crystal	space group	case	method	result	lab value
BiCN2F	Cmcm, no. 63	-	MS1	theoretical minimum direct band gap 1.611 eV	-
CaV2O6	C2/m, no. 12	-	GGA-PBEsol	theoretical minimum direct band gap 2.578 eV	-
ordered Mg0.5Cd0.25Zn0.25S	Cm, no. 8	under 3 GPa	HSE06 hybrid DFT	theoretical minimum direct band gap 3.402 eV	-
Hg3Zn4Te7	R3m, no. 160	R3m site ordering, fraction of unlike pairs = 14%	HLE16	theoretical minimum direct band gap 0.508 eV	-
Bi3SbS3	P21/m, no. 11	ε_biax = +1% in the (100) plane	DFT-LDA	theoretical minimum direct band gap 0.606 eV	-
BaHfSb2O8	P-3m1, no. 164	-	HSE06 hybrid DFT	theoretical minimum direct band gap 4.304 eV; median energy of optical excitations 10.14 eV	-
Hg3Zn2Te5	Cm	-	M06-HF	theoretical minimum direct band gap 5.467 eV	-
Tl2GeSe3	P-1, no. 2	-	TPSSh	theoretical minimum direct band gap 1.931 eV	band gap = 1.7 eV (triclinic)